DFT results

HSE06 predicts that In4GaAs4Sb [#119] (+1.5% biaxial strain in the (001) plane) has a cell volume per atom of 29 Å³/atom.
HSE12s gives Ir2PtCuAl4 [#21] a cell volume per atom of 14 Å³/atom.